DFT results

| Compound | Space group | System | Functional | Result |
|---|---|---|---|---|
| Sn3Si | P3m1 | (0001) biaxial strain, ε = -3% | DFT-PBE | unit-cell parameter a 4.341 Å; c 22.63 Å; ρ 5.183 g/cm^3; avg. NN distance r_NN 2.680 Å; minimum first-shell coordination distance d_min of Si 2.614 Å; longest Si–neighbour distance in the first coordination sphere 2.647 Å |
| TaWO4 | Cmmm | - | DFT-PBEsol | DOS within ~0.2 eV of E_F 0.447 states/eV per atom |
| GeSn3O8 | P2/m | - | DFT (r2SCAN) | harmonic average of the effective mass of holes over crystal directions 1.449 mₑ |
| InAl5Sb6 | P31m | (10-10) biaxial strain, ε = -1.2% | MACE-MPA-0+D3(BJ) (machine-learned potential) | strain energy per atom 2.462 meV per atom; average in-plane stress (σ_xx + σ_yy)/2 (tensile > 0) -1.109 GPa |